Relaxed structures from a DFT study of Re on Ti's site in TiO2 (P42/mnm)

They can include metastable forms and reference structures, such as a clean host or a free molecule. Learned potentials proposed many of the starting structures, and made any amorphous part.

A periodic cell (O96ReTi47, charge -1, net moment 4 μB), relaxed in HSE06:
144
Lattice="0 9.1924 8.8595 9.1924 0 -8.8595 0 9.1924 -8.8595" pbc="T T T"
O 7.782 7.778 -14.759
O 8.303 5.493 -13.287
Ti 6.953 6.954 -13.276
O 5.495 8.304 -13.287
O 8.299 10.086 -13.271
Ti 9.143 4.554 -11.835
O 7.789 7.788 -11.807
Ti 4.577 9.184 -11.834
O 6.003 10.605 -11.811
O 7.791 12.387 -11.805
Ti 9.19 13.806 -11.842
Ti 6.94 11.508 -10.365
O 8.294 5.488 -10.332
Ti 6.866 6.872 -10.32
O 5.495 8.297 -10.333
O 3.72 10.077 -10.336
O 8.296 10.09 -10.332
O 5.491 12.9 -10.337
O 8.304 14.682 -10.336
O 7.793 3.181 -8.855
Ti 9.185 4.588 -8.889
O 6.004 6.003 -8.86
O 3.181 7.79 -8.858
O 7.79 7.791 -8.865
Ti 4.663 9.247 -8.885
O 6 10.602 -8.856
O 7.788 12.388 -8.86
O 6.003 15.196 -8.855
Ti 9.128 9.142 -8.846
O 1.387 10.578 -8.781
O 3.235 12.425 -8.784
Re 9.184 18.375 -8.848
Ti 6.885 2.285 -7.408
O 5.488 3.701 -7.387
O 3.706 5.49 -7.387
O 8.293 5.484 -7.382
Ti 6.848 6.833 -7.355
Ti 2.335 6.924 -7.404
O 5.487 8.297 -7.381
O 3.715 10.084 -7.377
O 8.295 10.083 -7.391
Ti 2.314 11.505 -7.44
Ti 6.909 11.557 -7.396
O 5.512 12.91 -7.372
O 8.304 14.683 -7.377
Ti 6.891 16.074 -7.353
O 8.265 0.901 -7.322
O 0.908 8.268 -7.323
O 5.992 1.413 -5.895
O 3.196 3.195 -5.926
O 7.79 3.195 -5.901
Ti 4.557 4.546 -5.908
Ti 9.153 4.547 -5.932
O 1.413 5.988 -5.893
O 6.003 6.001 -5.911
O 3.196 7.787 -5.901
O 7.785 7.786 -5.912
Ti 4.588 9.187 -5.939
Ti 9.155 9.179 -5.914
Ti 0.073 9.257 -5.864
O 1.406 10.598 -5.879
O 5.997 10.603 -5.906
O 3.204 12.395 -5.878
O 7.79 12.38 -5.906
Ti 4.613 13.831 -5.9
O 6 15.193 -5.9
O 8.283 10.074 -4.451
Ti 6.851 11.47 -4.46
O 3.705 0.886 -4.426
Ti 2.302 2.304 -4.366
Ti 6.855 2.268 -4.445
O 5.504 3.709 -4.44
O 3.712 5.503 -4.441
O 8.302 5.49 -4.427
Ti 2.303 6.843 -4.443
Ti 6.899 6.918 -4.408
O 0.896 8.3 -4.411
O 5.49 8.299 -4.427
O 3.705 10.084 -4.426
Ti 2.354 11.553 -4.445
O 0.893 12.899 -4.427
O 5.497 12.9 -4.426
O 3.708 14.689 -4.427
O 3.229 3.229 -3.032
O 1.414 6.001 -2.951
O 6.002 6.002 -2.959
O 7.78 7.78 -2.956
Ti 4.565 9.177 -2.979
O 5.995 10.602 -2.959
O 7.786 12.388 -2.957
O 1.412 15.189 -2.959
O 3.199 16.98 -2.958
Ti 4.606 4.582 -2.943
O 3.195 7.787 -2.945
Ti 0.04 9.214 -2.945
O 1.403 10.595 -2.935
O 3.195 12.387 -2.95
Ti 4.623 13.806 -2.944
O 6.001 15.193 -2.946
Ti 2.306 2.304 -1.472
O 0.882 3.714 -1.474
O 3.704 5.486 -1.477
Ti 2.272 6.887 -1.504
Ti 6.874 6.881 -1.47
O 0.894 8.29 -1.474
O 5.487 8.298 -1.475
O 3.706 10.082 -1.473
O 8.279 10.102 -1.522
Ti 2.267 11.473 -1.469
Ti 6.877 11.474 -1.494
O 0.896 12.9 -1.472
O 5.49 12.895 -1.479
O 3.707 14.685 -1.478
Ti 2.334 16.107 -1.496
O 0.916 17.475 -1.523
Ti 4.586 4.603 -0.002
O 1.409 5.998 0.002
O 3.195 7.788 0.002
O 7.773 7.771 -0.002
Ti 4.57 9.165 -0.025
O 1.409 10.6 -0.003
O 6.009 10.595 -0.001
O 3.198 12.389 -0.008
Ti 4.534 13.727 0.006
Ti 0.046 13.828 -0.023
O 1.403 15.2 0.001
O 0.891 3.711 1.482
O 3.713 5.506 1.488
Ti 2.282 6.891 1.46
O 0.888 8.289 1.468
O 5.489 8.3 1.482
O 3.704 10.081 1.476
Ti 2.253 11.435 1.511
O 0.892 12.898 1.476
Ti 4.575 9.163 2.932
O 1.398 10.589 2.93
Ti 0.02 13.798 2.933
O 1.412 6.001 2.951
O 3.189 7.792 2.953
Ti 2.266 6.863 4.401
O 0.882 8.282 4.409
O 0.885 12.895 4.431
O 1.373 10.566 5.834
Ti 0.02 9.204 5.876

A periodic cell (O96ReTi47, net moment 3 μB), relaxed in HSE06:
144
Lattice="0 9.1924 8.8595 9.1924 0 -8.8595 0 9.1924 -8.8595" pbc="T T T"
O 7.785 7.782 -14.767
O 8.301 5.493 -13.289
Ti 6.933 6.847 -13.272
O 5.492 8.303 -13.29
O 8.3 10.084 -13.276
O 7.789 7.787 -11.811
Ti 4.65 9.206 -11.815
Ti 9.148 9.155 -11.799
O 6 10.596 -11.811
O 7.782 12.38 -11.809
O 8.298 5.488 -10.331
Ti 6.834 6.867 -10.324
O 5.488 8.297 -10.336
O 3.705 10.085 -10.335
O 8.299 10.086 -10.333
Ti 6.945 11.524 -10.346
O 5.489 12.896 -10.335
O 8.301 14.681 -10.336
O 7.79 3.186 -8.861
Ti 4.604 4.594 -8.855
Ti 9.158 4.634 -8.862
O 5.998 6.001 -8.862
O 3.185 7.791 -8.86
O 7.786 7.788 -8.856
Re 0.001 9.192 -8.859
Ti 4.567 9.235 -8.86
O 5.998 10.596 -8.854
O 3.193 12.388 -8.855
O 7.789 12.387 -8.864
Ti 4.614 13.774 -8.855
Ti 9.144 13.806 -8.865
Ti 6.843 2.25 -7.391
O 5.486 3.707 -7.382
O 3.707 5.487 -7.38
O 8.297 5.488 -7.385
Ti 2.246 6.853 -7.392
Ti 6.929 6.952 -7.375
O 5.488 8.297 -7.38
O 3.704 10.085 -7.382
O 8.301 10.087 -7.386
Ti 6.854 11.438 -7.379
Ti 2.336 11.557 -7.384
O 5.49 12.897 -7.385
O 8.301 14.68 -7.383
Ti 6.923 16.124 -7.353
O 8.277 0.911 -7.331
O 0.911 8.277 -7.331
O 5.993 1.411 -5.899
O 3.192 3.188 -5.906
O 7.784 3.199 -5.894
Ti 9.169 4.531 -5.907
Ti 4.628 4.648 -5.913
O 1.411 5.992 -5.898
O 6.001 6 -5.902
O 3.2 7.783 -5.893
O 7.787 7.785 -5.909
Ti 4.575 9.13 -5.909
Ti 0.03 9.237 -5.865
O 1.408 10.599 -5.901
O 6.005 10.602 -5.91
O 3.194 12.384 -5.902
O 7.79 12.386 -5.906
Ti 4.619 13.823 -5.902
O 6.001 15.19 -5.902
O 3.701 0.893 -4.427
Ti 6.879 2.326 -4.425
O 0.892 3.703 -4.428
O 5.49 3.704 -4.426
O 3.705 5.489 -4.427
O 8.302 5.493 -4.427
Ti 2.307 6.901 -4.425
Ti 6.926 6.87 -4.423
O 0.894 8.299 -4.417
O 5.492 8.304 -4.428
O 3.701 10.085 -4.429
O 8.303 10.086 -4.443
Ti 2.321 11.452 -4.431
Ti 6.89 11.529 -4.443
O 0.891 12.895 -4.43
O 5.491 12.897 -4.432
O 3.706 14.682 -4.433
O 3.196 3.194 -2.956
Ti 0.054 4.609 -2.955
Ti 4.563 4.568 -2.95
O 1.405 5.998 -2.952
O 6.001 6 -2.956
O 7.787 7.787 -2.957
Ti 4.666 9.236 -2.957
Ti 9.149 9.158 -2.992
O 5.995 10.603 -2.962
O 3.193 12.386 -2.956
O 7.782 12.393 -2.961
Ti 0.07 13.834 -2.959
O 1.411 15.187 -2.963
O 6.005 15.195 -2.953
O 3.201 16.974 -2.961
O 3.188 7.782 -2.95
O 1.409 10.6 -2.95
Ti 4.547 13.754 -2.939
Ti 2.253 2.28 -1.499
O 0.893 3.705 -1.479
O 3.704 5.489 -1.478
Ti 2.351 6.921 -1.486
Ti 6.826 6.861 -1.469
O 0.893 8.299 -1.471
O 5.489 8.3 -1.48
O 3.705 10.088 -1.474
O 8.283 10.109 -1.528
Ti 2.236 11.469 -1.479
Ti 6.936 11.533 -1.477
O 0.896 12.897 -1.477
O 5.486 12.899 -1.477
O 3.707 14.679 -1.479
Ti 2.34 16.134 -1.476
O 0.917 17.476 -1.528
O 1.412 1.415 0.001
O 1.404 5.998 0.005
O 5.998 6 -0.004
O 3.195 7.788 -0.005
O 7.779 7.781 0
Ti 0.02 9.18 0.001
Ti 4.545 9.207 -0.008
O 1.405 10.599 -0.003
O 6.007 10.596 0.001
O 3.192 12.387 0.003
O 1.402 15.201 0.001
O 0.893 3.703 1.483
O 3.704 5.489 1.478
Ti 2.259 6.835 1.479
O 0.894 8.3 1.471
O 5.489 8.299 1.481
O 3.705 10.088 1.473
Ti 2.344 11.541 1.471
O 0.896 12.897 1.478
Ti 4.606 9.142 2.948
Ti 0.035 9.239 2.942
Ti 0.014 13.742 2.947
O 1.41 6.004 2.95
O 3.195 7.788 2.954
O 1.408 10.596 2.953
Ti 2.315 6.909 4.416
O 0.896 8.301 4.418
Ti 2.339 11.45 4.42
O 1.411 10.603 5.908

A periodic cell (O96ReTi47, charge +1, net moment 2 μB), relaxed in HSE06:
144
Lattice="0 9.1924 8.8595 9.1924 0 -8.8595 0 9.1924 -8.8595" pbc="T T T"
O 7.79 7.788 -14.765
Ti 9.128 9.163 -14.78
O 5.494 8.306 -13.285
O 8.294 10.084 -13.288
O 7.808 12.409 -11.854
Ti 9.154 4.596 -11.806
O 7.786 7.795 -11.807
Ti 4.535 9.163 -11.815
O 6.014 10.604 -11.782
Ti 9.185 13.804 -11.811
O 8.303 5.491 -10.341
Ti 6.963 6.942 -10.329
O 5.489 8.3 -10.332
O 3.705 10.083 -10.336
O 8.273 10.119 -10.334
Re 6.882 11.5 -10.338
O 5.522 12.87 -10.335
O 8.305 14.683 -10.339
O 7.789 3.187 -8.86
O 6.003 5.997 -8.855
O 3.187 7.778 -8.856
O 7.789 7.793 -8.864
Ti 4.624 9.166 -8.863
O 1.407 10.594 -8.856
O 3.199 12.383 -8.863
O 7.782 12.372 -8.885
O 6.002 15.185 -8.858
O 7.794 16.976 -8.862
O 5.977 10.576 -8.819
O 8.298 0.892 -7.385
Ti 6.93 2.311 -7.426
O 5.49 3.7 -7.383
O 3.703 5.487 -7.381
O 8.305 5.491 -7.382
Ti 2.335 6.903 -7.376
Ti 6.83 6.854 -7.382
O 0.892 8.297 -7.382
O 5.48 8.286 -7.376
O 3.691 10.074 -7.371
O 8.301 10.089 -7.385
Ti 2.259 11.42 -7.381
O 5.495 12.895 -7.38
O 8.295 14.67 -7.384
Ti 6.845 16.036 -7.383
Ti 6.848 11.502 -7.321
O 6.005 1.408 -5.909
O 3.191 3.196 -5.906
O 7.789 3.194 -5.91
Ti 4.56 4.546 -5.927
O 1.403 6.001 -5.901
O 6.003 5.998 -5.905
O 3.184 7.781 -5.902
O 7.786 7.795 -5.904
Ti 4.549 9.195 -5.894
Ti 9.128 9.154 -5.887
O 1.401 10.602 -5.905
O 5.999 10.595 -5.903
O 3.197 12.385 -5.905
O 7.783 12.38 -5.902
Ti 4.556 13.73 -5.886
Ti 9.145 13.797 -5.916
O 6.001 15.199 -5.904
Ti 6.896 2.352 -4.494
O 3.716 0.895 -4.425
O 0.893 3.701 -4.427
O 5.487 3.696 -4.43
O 3.702 5.487 -4.427
O 8.309 5.5 -4.439
Ti 2.246 6.865 -4.437
Ti 6.871 6.908 -4.422
O 0.888 8.301 -4.424
O 5.485 8.294 -4.427
O 3.703 10.076 -4.428
O 8.298 10.084 -4.427
Ti 2.249 11.537 -4.427
Ti 6.89 11.458 -4.394
O 0.904 12.904 -4.436
O 5.489 12.893 -4.429
O 3.703 14.681 -4.431
O 8.298 14.679 -4.429
Ti 2.305 16.057 -4.443
Ti 6.858 16.111 -4.429
Ti 4.589 4.668 -2.977
O 1.403 6.003 -2.951
O 6.001 5.997 -2.956
O 7.787 7.784 -2.951
Ti 0.04 9.23 -2.992
Ti 4.544 9.158 -2.96
O 1.398 10.598 -2.954
O 6.008 10.598 -2.951
O 3.191 12.38 -2.952
O 7.788 12.381 -2.955
O 1.414 15.199 -2.954
O 6 15.193 -2.959
O 3.194 16.978 -2.952
O 3.198 3.192 -2.947
O 3.187 7.786 -2.949
Ti 4.661 13.814 -2.945
Ti 2.363 2.339 -1.473
O 0.896 3.705 -1.478
O 3.717 5.479 -1.476
Ti 2.24 6.932 -1.477
Ti 6.963 6.918 -1.477
O 0.887 8.308 -1.478
O 5.491 8.299 -1.471
O 3.707 10.085 -1.476
O 8.304 10.085 -1.476
Ti 6.925 11.439 -1.48
Ti 2.372 11.515 -1.479
O 0.896 12.9 -1.478
O 5.491 12.899 -1.477
O 3.706 14.684 -1.476
Ti 2.321 16.052 -1.477
O 0.9 17.49 -1.477
Ti 0.062 4.595 0.002
Ti 4.553 4.64 0.021
O 1.408 6.006 -0.005
O 3.191 7.79 -0.001
Ti 0.005 9.205 0.044
Ti 4.641 9.164 -0.008
O 1.4 10.594 0.001
O 6.007 10.597 0
O 3.195 12.383 -0.002
Ti 0.079 13.79 0
Ti 4.615 13.772 -0.01
O 1.409 15.19 -0.002
Ti 0.026 18.355 0
O 0.895 3.708 1.473
O 3.704 5.489 1.474
Ti 2.331 6.951 1.479
O 0.891 8.303 1.473
O 5.491 8.298 1.474
O 3.704 10.086 1.48
Ti 2.27 11.43 1.479
O 0.885 12.891 1.473
Ti 0.002 4.659 2.934
O 1.41 6.008 2.95
O 3.19 7.787 2.95
Ti 4.606 9.253 2.958
O 1.41 10.601 2.956
O 0.893 8.3 4.429
Ti 2.246 11.529 4.427
Ti 0.071 9.207 5.908
O 1.407 10.594 5.903

A periodic cell (O96ReTi47, charge +2, net moment 1 μB), relaxed in HSE06:
144
Lattice="0 9.1924 8.8595 9.1924 0 -8.8595 0 9.1924 -8.8595" pbc="T T T"
O 7.88 7.881 -14.766
Re 9.146 9.148 -14.767
O 8.293 5.505 -13.294
O 5.5 8.296 -13.296
O 8.319 10.093 -13.311
Ti 9.143 4.604 -11.811
O 7.783 7.791 -11.823
Ti 4.538 9.21 -11.823
O 6.01 10.598 -11.815
O 7.788 12.383 -11.816
Ti 9.159 9.162 -11.722
O 8.298 5.493 -10.336
Ti 6.87 6.99 -10.294
O 5.494 8.301 -10.332
O 3.698 10.083 -10.339
O 8.298 10.082 -10.333
Ti 6.831 11.435 -10.339
O 5.476 12.891 -10.332
O 8.3 14.686 -10.34
O 7.784 3.193 -8.857
Ti 4.641 4.64 -8.884
Ti 9.124 4.628 -8.854
O 5.997 6.004 -8.865
O 3.189 7.788 -8.856
O 7.787 7.795 -8.856
Ti 4.531 9.206 -8.86
O 5.998 10.602 -8.86
O 7.786 12.387 -8.855
O 3.176 12.377 -8.849
O 7.79 16.977 -8.849
Ti 6.799 15.977 -7.461
O 8.319 0.901 -7.36
Ti 6.888 2.369 -7.386
O 5.489 3.711 -7.383
O 3.709 5.49 -7.382
O 8.303 5.493 -7.385
Ti 2.366 6.886 -7.382
Ti 6.885 6.952 -7.358
O 0.899 8.32 -7.362
O 5.493 8.303 -7.383
O 3.69 10.085 -7.38
O 8.306 10.088 -7.382
Ti 2.247 11.489 -7.433
Ti 6.903 11.533 -7.382
O 5.481 12.895 -7.381
O 8.294 14.692 -7.377
O 6.008 1.407 -5.908
O 3.199 3.2 -5.907
O 7.78 3.198 -5.906
Ti 4.625 4.627 -5.905
O 1.406 6.009 -5.907
O 6.001 6 -5.907
O 3.197 7.781 -5.907
O 7.784 7.783 -5.907
Ti 4.648 9.247 -5.905
O 1.344 10.536 -5.906
O 6 10.601 -5.907
O 3.174 12.367 -5.906
O 7.782 12.383 -5.905
Ti 4.513 13.706 -5.906
O 6.027 15.22 -5.906
Ti 6.962 6.868 -4.454
O 0.9 8.319 -4.452
O 3.714 0.899 -4.43
Ti 2.302 2.375 -4.432
Ti 6.899 2.377 -4.428
O 0.9 3.714 -4.43
O 5.489 3.711 -4.43
O 3.711 5.49 -4.431
O 8.303 5.494 -4.429
Ti 2.378 6.904 -4.424
O 5.492 8.305 -4.429
O 3.691 10.085 -4.436
O 8.306 10.088 -4.43
Ti 2.31 11.424 -4.383
Ti 6.919 11.546 -4.432
O 0.892 12.885 -4.433
O 5.482 12.896 -4.431
O 3.702 14.674 -4.431
Ti 6.78 15.997 -4.353
Ti 2.351 16.108 -4.428
O 1.402 6.014 -2.956
O 3.193 7.784 -2.956
O 7.795 7.787 -2.956
Ti 4.642 9.132 -2.954
O 1.4 10.585 -2.958
O 6 10.598 -2.95
O 3.185 12.369 -2.964
O 7.785 12.392 -2.959
Ti 4.544 13.734 -2.951
O 1.409 15.191 -2.951
O 3.194 16.98 -2.958
O 3.183 3.191 -2.95
Ti 4.635 4.637 -2.93
O 6.004 5.997 -2.948
Ti 0.028 13.731 -2.949
O 5.988 15.188 -2.946
Ti 2.227 2.337 -1.515
O 0.889 3.701 -1.484
O 3.699 5.478 -1.472
Ti 2.241 6.837 -1.48
Ti 6.986 6.872 -1.521
O 0.888 8.298 -1.473
O 5.493 8.299 -1.477
O 3.7 10.082 -1.469
O 8.298 10.081 -1.48
Ti 6.837 11.434 -1.47
O 0.89 12.891 -1.474
O 5.478 12.893 -1.481
O 3.698 14.669 -1.48
Ti 2.243 16.025 -1.472
O 0.888 17.491 -1.48
Ti 2.335 11.422 -1.441
Ti 9.16 9.158 -0.092
O 1.392 1.401 0.005
Ti 4.542 4.545 -0.003
O 1.406 6.001 -0.002
O 5.994 5.988 -0.007
O 3.198 7.785 0.006
Ti 4.585 9.138 0.002
O 1.406 10.593 0.004
O 6.014 10.596 0.004
O 3.19 12.376 -0.004
Ti 0 13.726 0.012
O 1.404 15.205 0.003
Ti 0.024 9.218 0.057
O 0.891 3.691 1.482
O 3.702 5.482 1.478
Ti 2.34 6.906 1.483
O 0.895 8.307 1.477
O 5.503 8.293 1.481
O 3.712 10.093 1.475
Ti 2.371 11.504 1.476
O 0.898 12.907 1.477
Ti 0.047 13.863 2.945
Ti 0.068 4.631 2.952
O 1.408 6 2.952
O 3.189 7.783 2.952
Ti 4.668 9.242 2.963
Ti 0.063 9.257 2.953
O 1.409 10.602 2.953
O 0.895 8.307 4.429
Ti 0.024 9.216 5.848
O 1.4 10.599 5.901

A periodic cell (O96ReTi47, charge +3), relaxed in HSE06:
144
Lattice="0 9.1924 8.8595 9.1924 0 -8.8595 0 9.1924 -8.8595" pbc="T T T"
O 7.788 7.781 -14.763
Ti 9.164 9.084 -14.767
O 8.291 10.085 -13.29
Ti 9.16 4.649 -11.808
O 7.782 7.786 -11.815
Ti 4.538 9.224 -11.818
O 6.003 10.603 -11.794
O 7.78 12.381 -11.795
Ti 9.159 13.844 -11.819
Ti 6.885 11.498 -10.472
O 8.301 5.485 -10.344
Ti 6.914 6.954 -10.342
O 5.492 8.308 -10.323
O 3.723 10.088 -10.321
O 8.275 10.112 -10.314
O 5.496 12.891 -10.312
O 8.297 14.663 -10.322
O 7.788 3.181 -8.863
O 6 5.991 -8.862
O 3.186 7.775 -8.859
O 7.785 7.787 -8.858
Ti 4.525 9.084 -8.868
Ti 0.057 9.151 -8.863
O 1.405 10.592 -8.86
O 3.199 12.39 -8.855
O 7.786 16.974 -8.863
Ti 4.689 4.631 -8.841
O 5.993 15.18 -8.849
O 6.025 10.601 -8.728
O 7.782 12.361 -8.726
O 8.298 0.888 -7.382
Ti 6.961 2.227 -7.383
O 5.491 3.707 -7.383
O 3.701 5.495 -7.383
O 8.305 5.486 -7.383
Ti 2.334 6.853 -7.382
Ti 6.952 6.925 -7.383
O 0.9 8.284 -7.384
O 5.478 8.285 -7.383
O 3.691 10.065 -7.383
O 8.269 10.118 -7.384
Ti 2.315 11.421 -7.373
Re 6.813 11.568 -7.383
O 5.541 12.836 -7.382
O 8.312 14.687 -7.382
Ti 6.903 15.994 -7.392
O 6.025 10.601 -6.037
O 7.782 12.359 -6.038
O 6.01 1.4 -5.903
O 3.194 3.186 -5.903
O 7.787 3.182 -5.902
Ti 4.684 4.623 -5.927
O 1.414 6.007 -5.906
O 6 5.992 -5.902
O 3.185 7.775 -5.906
O 7.784 7.786 -5.908
Ti 4.526 9.084 -5.899
O 1.41 10.599 -5.904
O 3.197 12.388 -5.914
O 5.991 15.177 -5.913
Ti 4.45 13.867 -5.827
Ti 6.915 2.271 -4.508
O 8.278 10.112 -4.45
O 5.491 12.886 -4.451
O 3.711 0.895 -4.421
Ti 2.334 2.359 -4.421
O 5.5 3.694 -4.431
O 3.704 5.489 -4.424
O 8.302 5.487 -4.422
Ti 2.363 6.826 -4.363
Ti 6.917 6.955 -4.432
O 0.882 8.302 -4.421
O 5.494 8.309 -4.442
O 3.72 10.086 -4.443
Ti 2.243 11.488 -4.445
O 0.888 12.896 -4.426
O 3.687 14.686 -4.413
O 8.292 14.658 -4.444
Ti 6.84 16.07 -4.419
O 5.482 17.488 -4.428
Ti 6.886 11.496 -4.294
O 3.19 3.188 -2.952
Ti 4.708 4.609 -2.974
O 1.4 6.009 -2.953
O 5.997 5.992 -2.955
O 3.182 7.791 -2.954
Ti 0.017 9.211 -3.001
O 1.398 10.594 -2.957
O 6.004 10.603 -2.97
O 7.781 12.379 -2.972
O 1.4 15.201 -2.951
O 5.996 15.186 -2.956
O 3.182 16.984 -2.953
O 7.783 7.786 -2.95
Ti 4.538 9.22 -2.948
O 3.195 12.385 -2.948
Ti 4.644 13.734 -2.928
Ti 2.299 2.356 -1.466
O 0.892 3.706 -1.479
O 3.694 5.499 -1.493
Ti 6.909 6.952 -1.469
O 0.882 8.31 -1.475
O 5.486 8.301 -1.479
O 3.708 10.084 -1.484
O 8.296 10.09 -1.476
Ti 2.318 11.546 -1.481
O 0.887 12.894 -1.464
O 5.499 12.887 -1.477
O 3.705 14.681 -1.482
Ti 2.361 16.023 -1.544
O 0.89 17.499 -1.482
Ti 2.223 6.962 -1.45
Ti 6.923 11.454 -1.399
Ti 4.477 4.701 -0.079
Ti 0.021 4.592 0.011
O 1.401 6.011 -0.003
O 3.178 7.791 -0.003
Ti 4.599 9.158 0.007
Ti 0.019 9.291 -0.022
O 1.397 10.593 0.004
O 6.01 10.593 -0.003
O 3.192 12.376 -0.004
Ti 0.11 13.851 -0.007
O 1.416 15.198 0
O 0.884 3.708 1.476
O 3.707 5.481 1.477
Ti 2.223 6.964 1.476
O 0.88 8.311 1.477
O 5.478 8.298 1.477
O 3.712 10.085 1.476
Ti 2.368 11.503 1.473
O 0.912 12.913 1.477
Ti 0.025 4.59 2.941
Ti 4.606 9.151 2.943
O 1.397 10.593 2.949
O 1.401 6.01 2.956
O 3.178 7.79 2.956
Ti 0.032 9.295 2.967
Ti 0.112 13.847 2.96
Ti 2.225 6.961 4.402
O 0.883 8.31 4.427
O 0.89 12.897 4.418
Ti 0.051 9.253 5.939
O 1.399 10.594 5.908

A periodic cell (O96ReTi47, charge +2, net moment 1 μB), relaxed in HSE06:
144
Lattice="0 9.1924 8.8595 9.1924 0 -8.8595 0 9.1924 -8.8595" pbc="T T T"
O 7.789 7.778 -14.766
Ti 9.154 9.091 -14.769
O 8.295 10.082 -13.295
Ti 9.187 9.209 -11.855
Ti 9.15 4.638 -11.812
O 7.784 7.785 -11.817
Ti 4.55 9.234 -11.817
O 6.002 10.6 -11.812
O 7.784 12.383 -11.812
Ti 9.154 13.832 -11.819
Ti 6.871 11.513 -10.424
O 8.303 5.49 -10.338
Ti 6.903 6.948 -10.343
O 5.491 8.301 -10.333
O 3.716 10.086 -10.332
O 8.292 10.096 -10.337
O 5.489 12.899 -10.331
O 8.3 14.671 -10.333
O 7.789 3.185 -8.861
O 6.003 5.996 -8.862
O 3.192 7.781 -8.858
O 7.784 7.796 -8.858
Ti 4.57 9.131 -8.865
Ti 0.055 9.17 -8.861
O 1.409 10.593 -8.859
O 3.208 12.387 -8.856
O 5.997 15.173 -8.85
O 7.786 16.969 -8.86
Ti 4.675 4.642 -8.836
O 6.021 10.592 -8.832
O 7.793 12.364 -8.832
O 8.3 0.886 -7.383
Ti 6.943 2.241 -7.384
O 5.491 3.708 -7.383
O 3.707 5.492 -7.383
O 8.306 5.492 -7.384
Ti 2.317 6.872 -7.383
Ti 6.965 6.921 -7.383
O 0.899 8.288 -7.384
O 5.488 8.293 -7.383
O 3.705 10.078 -7.383
O 8.244 10.145 -7.384
Ti 2.324 11.437 -7.37
Re 6.842 11.541 -7.383
O 5.574 12.807 -7.383
O 8.301 14.673 -7.383
Ti 6.902 15.998 -7.396
O 6.008 1.401 -5.906
O 3.192 3.184 -5.904
O 7.789 3.185 -5.905
Ti 4.668 4.635 -5.932
O 1.41 6.001 -5.909
O 6.003 5.996 -5.903
O 3.192 7.78 -5.908
O 7.783 7.795 -5.909
Ti 4.578 9.126 -5.905
O 1.415 10.6 -5.907
O 6.021 10.591 -5.934
O 3.206 12.385 -5.916
O 7.793 12.363 -5.933
O 5.996 15.17 -5.912
Ti 4.462 13.858 -5.826
Ti 6.911 2.28 -4.484
O 3.706 0.894 -4.427
Ti 2.334 2.358 -4.421
O 0.897 3.707 -4.432
O 5.497 3.699 -4.434
O 3.705 5.49 -4.429
O 8.305 5.492 -4.427
Ti 2.341 6.853 -4.4
Ti 6.913 6.945 -4.432
O 0.885 8.3 -4.429
O 5.493 8.303 -4.433
O 3.713 10.083 -4.433
O 8.294 10.096 -4.429
Ti 2.241 11.468 -4.441
O 0.895 12.896 -4.433
O 5.484 12.894 -4.434
O 3.688 14.686 -4.42
O 8.295 14.667 -4.433
Ti 6.842 16.062 -4.42
O 5.483 17.482 -4.434
Ti 6.872 11.513 -4.343
O 3.19 3.19 -2.954
Ti 4.694 4.617 -2.991
O 1.402 6.011 -2.951
O 5.998 5.995 -2.958
O 3.182 7.789 -2.952
Ti 4.55 9.226 -2.952
O 1.402 10.594 -2.96
O 6.002 10.6 -2.954
O 7.786 12.382 -2.955
O 1.402 15.203 -2.954
O 5.998 15.19 -2.954
O 3.182 16.982 -2.955
O 7.786 7.785 -2.948
O 3.195 12.386 -2.946
Ti 4.625 13.735 -2.91
Ti 2.296 2.351 -1.469
O 0.899 3.706 -1.473
O 3.695 5.5 -1.487
Ti 2.237 6.943 -1.472
Ti 6.92 6.95 -1.471
O 0.884 8.311 -1.471
O 5.487 8.296 -1.474
O 3.704 10.082 -1.479
O 8.299 10.087 -1.472
Ti 2.318 11.543 -1.479
O 0.894 12.895 -1.474
O 5.495 12.891 -1.474
O 3.705 14.682 -1.478
Ti 2.338 16.046 -1.509
O 0.892 17.497 -1.476
Ti 6.914 11.459 -1.424
Ti 4.49 4.693 -0.08
Ti 0.016 4.589 0.006
O 1.403 6.01 -0.001
O 3.181 7.79 0.001
Ti 4.599 9.151 0
Ti 0.027 9.274 -0.044
O 1.39 10.595 0.005
O 6.008 10.594 -0.001
O 3.19 12.374 -0.003
Ti 0.068 13.804 -0.004
O 1.412 15.192 0.001
O 0.891 3.707 1.476
O 3.72 5.468 1.476
Ti 2.22 6.963 1.476
O 0.873 8.316 1.476
O 5.48 8.293 1.477
O 3.708 10.085 1.476
Ti 2.373 11.489 1.474
O 0.904 12.903 1.477
Ti 0.03 4.584 2.946
Ti 4.61 9.148 2.946
O 1.39 10.595 2.948
O 1.403 6.009 2.953
O 3.18 7.789 2.952
Ti 0.039 9.28 2.988
Ti 0.072 13.799 2.954
Ti 2.244 6.947 4.424
O 0.885 8.312 4.423
Ti 0.039 9.258 5.935
O 1.403 10.595 5.912
